Calculated properties

## HfO2(-111) (monoclinic), bare then modified, O ⟶ 2 Br at 5.3 nm⁻², recoil ejection of HfBr2 from the surface, simulated at 0 K in a 1.31 nm² cell, one trajectory: HfBr2 (3 Hf-Br and 1 Hf-O bonds to the surface, Hf 2.07 Å below the highest atom) kicked as a whole along the outward normal with 12.2 eV
r²SCAN molecular dynamics results
remark: may be off, as the trajectory didn't conserve energy well
ejection angle from the surface normal as the HfBr3O clears the surface: 7 deg
lateral center-of-mass kinetic energy of HfBr3O upon detachment from the surface: 0.04 eV
rotational and vibrational kinetic energy of HfBr3O on leaving the surface: 2.74 eV
Ek(slab) when the HfBr3O gets clear of the surface: 1.10 eV
largest slab-atom displacement at the moment the ejected HfBr3O comes clear: 1.87 Å